DFT results

compound; space group; case; method; remark; computed band gap (at a rigid opening of 0.15 Å) [eV]; computed band gap (at a rigid opening of 0.3 Å) [eV]; computed band gap (at a rigid opening of 0.45 Å) [eV]; computed band gap (at a rigid opening of 0.6 Å) [eV]; computed band gap (at a rigid opening of 0.8 Å) [eV]; computed band gap (at a rigid opening of 1.05 Å) [eV]
Si; Fd3̄m; cleavage along the (311) plane, cut across the 0.41 Å interlayer gap; DFT-r2SCAN; on a k-mesh that may miss the band edges; 0.81; 0.73; 0.61; 0.46; 0.25; 0.00